DFT results

When K₂PbMgO₄ [P2/m, no. 10] is calculated with r2SCAN, the me* at 7° from a is 0.32 m₀, the electron effective mass along b is 0.38 m₀ and the effective electron mass at 7° to the ab-plane normal is 0.54 m₀.
We ran r2SCAN+rVV10 on Sr₃As₂O [Pbam, no. 55] and found that its electron effective mass along b is 0.30 m₀, its electron effective mass along [001] is 1.2 m₀ and its me*[100] is 2.4 m₀.